Calculated properties

[r2SCAN+U] Mg2Cd5FeSn4O16 [No. 3]: density = 6.34 g/cm³, energy above competing phases = 3 meV/atom
[HSE06] Cu3Pt2GaIr6S16 [No. 121]: formation energy = -0.58 eV/atom
[r2SCAN+rVV10] YNbPd2Se5 [No. 5]: volume = 22.5 Å³/atom
[r²SCAN] BaAu2GeS4 [No. 20]: magnetic moment = 0.00 μB/atom
[PBEsol+DMFT at 600 K with a fixed double counting, paramagnetic] TiNb2Mn4Al [No. 123], double counting: fixed, bands: pbesol, kelvin: 600: paramagnet's gap by DMFT = 0.0 eV, mass enhancement by DMFT = 1.96, electronic heat capacity coefficient γ by DMFT, per formula unit = 58.8 mJ/(mol K²), paramagnet's largest lasting local moment along one axis by DMFT = 0.97 μB, largest instantaneous local moment along one axis by DMFT = 2.21 μB
[r²SCAN] SrW4Ge [No. 11]: magnetic moment = 0.00 μB/atom
[r²SCAN] SrRu2Te5 [No. 140]: formation energy = -0.44 eV/atom
[r2SCAN+rVV10] tellurite (TeO2): bulk modulus = 38 GPa [measured: bulk modulus = 51.3 GPa (orthorhombic)]
[r2SCAN+DMFT at 600 K with a fixed double counting, paramagnetic] roaldite (Fe4N), double counting: fixed, bands: r2scan, kelvin: 600: paramagnet's gap by DMFT = 0.0 eV, paramagnet's largest lasting local moment along one axis by DMFT = 2.64 μB, largest instantaneous local moment along one axis by DMFT = 2.85 μB
[PBEsol] NiNbN2 [No. 166]: volume = 11.9 Å³/atom
[r2SCAN+rVV10] RuP [Pnma]: largest atomic moment = 0.25 μB, magnetisation = 0.00 T, size of the spin polarisation at Fermi level = 0.00 %, lead of parallel spins over the best other order = -8 meV per magnetic atom
[r²SCAN] Pt2NiIn [P4/mmm]: formation energy = -0.34 eV/atom
[r²SCAN] GeMoO4 [No. 4]: largest atomic moment = 0.31 μB, magnetisation = 0.00 T, size of the spin polarisation at Fermi level = 0.00 %
[r²SCAN] Heusler ScPd2Pb: volume = 18.3 Å³/atom
[HSE06] BaCo2O4 [No. 36]: volume = 15.2 Å³/atom
[r²SCAN] NiAs-type RhBi: magnetic moment = 0.00 μB/atom
[r²SCAN] Co4Rh5Be3 [P4/mmm]: largest atomic moment = 2.22 μB, magnetisation = 0.00 T, size of the spin polarisation at Fermi level = 0.00 %, lead of parallel spins over the best other order = -7 meV per magnetic atom
[r²SCAN] W3GeSi5 [No. 115]: calculated band gap = 0.00 eV
[r2SCAN+U] NiW2O6 [No. 136]: formation energy = -1.96 eV/atom
[r2SCAN+rVV10] Bi2IrVTe6 [No. 2]: magnetic moment = 0.00 μB/atom
[r²SCAN] RbNaCoMnSe3 [No. 11]: largest atomic moment = 4.13 μB, magnetisation = 0.00 T, lead of parallel spins over the best other order = -183 meV per magnetic atom
[r2SCAN+rVV10] Ti(CO3)2 [No. 205]: magnetic moment = 0.00 μB/atom
[r²SCAN] A-type Y2O3 [No. 164]: bulk modulus = 151 GPa [measured: Y2O3 (cubic, Ia-3): bulk modulus = 150 GPa]
[r²SCAN] BaZrO2 [No. 156]: magnetic moment = 0.02 μB/atom
[r²SCAN] LiBC [P63/mmc]: magnetic moment = 0.00 μB/atom
[r²SCAN] Be3SiB2 [No. 122]: magnetic moment = 0.00 μB/atom
[r²SCAN] MgMn3O4 [No. 215]: bulk modulus = 121 GPa
[r²SCAN] Cs2SiH6 [Fm-3m]: volume = 17.2 Å³/atom
[r²SCAN] MoRh6Pd [No. 187]: density = 12.13 g/cm³, energy above competing phases = 84 meV/atom, cohesive energy = 5.36 eV/atom, states at Fermi level = 1.42 per eV per atom
[r2SCAN+rVV10] Ge2MoO7 [P21/m]: density = 4.71 g/cm³, energy above competing phases = 160 meV/atom, cohesive energy = 5.22 eV/atom
[r²SCAN] YMn3Au2 [No. 191]: formation energy = -0.40 eV/atom
[r²SCAN] Ga3AlO3 [No. 36]: volume = 15.1 Å³/atom